When Te2Se in R3m is calculated with rVV10, the heat of formation is 0.1 eV per atom.